According to r2SCAN, the Y-Rh-Zn compound YRh2Zn4 (#136) has an ε″ (interband, 0.5 eV) of 48, an ε″ (interband, 0.75 eV) of 47, an ε″ (interband, 1 eV) of 43, an ε″ (interband, 1.25 eV) of 30, an ε″ (interband, 1.5 eV) of 24 and an ε″ (interband, 2 eV) of 21.
At the r2SCAN level, the Zr-Co-Ni-Al compound Zr3Co2NiAl3 (#189) shows an ε″ (interband, 0.5 eV) of 26, an ε″ (interband, 0.75 eV) of 22, an ε″ (interband, 1 eV) of 25, an ε″ (interband, 1.25 eV) of 33, an ε″ (interband, 1.5 eV) of 33 and an ε″ (interband, 2 eV) of 34.
According to r2SCAN, the lanthanum ruthenium rhodium arsenide LaRuRhAs2 (#119) has an ε″ (interband, 0.5 eV) of 52, an ε″ (interband, 0.75 eV) of 25, an ε″ (interband, 1 eV) of 19, an ε″ (interband, 1.25 eV) of 18, an ε″ (interband, 1.5 eV) of 18 and an ε″ (interband, 2 eV) of 18.
According to r2SCAN, Ca3Pt9SiB2 (#164) has an ε″ (interband, 0.5 eV) of 38, an ε″ (interband, 0.75 eV) of 22, an ε″ (interband, 1 eV) of 25, an ε″ (interband, 1.25 eV) of 25, an ε″ (interband, 1.5 eV) of 25 and an ε″ (interband, 2 eV) of 27.
At the r2SCAN level, the Mg-Pd-Sn compound MgPdSn2 (#11) shows an ε″ (interband, 3 eV) of 13 and an ε″ (interband, 5 eV) of 6.4.
According to r2SCAN, Mg2Ir2B (Cmmm) has an ε″ (interband, 0.5 eV) of 15, an ε″ (interband, 0.75 eV) of 18, an ε″ (interband, 1 eV) of 9.5, an ε″ (interband, 1.25 eV) of 13, an ε″ (interband, 1.5 eV) of 15 and an ε″ (interband, 2 eV) of 13.
At the r2SCAN level, YScAg6 (C2/m) shows an ε″ (interband, 0.5 eV) of 73, an ε″ (interband, 0.75 eV) of 47, an ε″ (interband, 1 eV) of 30, an ε″ (interband, 1.25 eV) of 13, an ε″ (interband, 1.5 eV) of 10 and an ε″ (interband, 2 eV) of 10.
According to r2SCAN, Y4CSeS2 (#10) has an ε″ (interband, 3 eV) of 3.5 and an ε″ (interband, 5 eV) of 5.6.
According to r2SCAN, ordered Ba0.5Ca0.5Au2In (#166) has an ε″ (interband, 3 eV) of 7.3 and an ε″ (interband, 5 eV) of 5.1.
At the r2SCAN level, the magnesium rhodium arsenide Mg4Rh7As6 (#229) shows an ε″ (interband, 0.5 eV) of 43, an ε″ (interband, 0.75 eV) of 36, an ε″ (interband, 1 eV) of 17, an ε″ (interband, 1.25 eV) of 14, an ε″ (interband, 1.5 eV) of 22 and an ε″ (interband, 2 eV) of 24.
According to r2SCAN, the Ru-Al compound RuAl12 (#204) has an ε″ (interband, 3 eV) of 21 and an ε″ (interband, 5 eV) of 6.4.
At the r2SCAN level, the platinum beryllium silicide PtBeSi (#62) shows an ε″ (interband, 3 eV) of 14 and an ε″ (interband, 5 eV) of 9.6.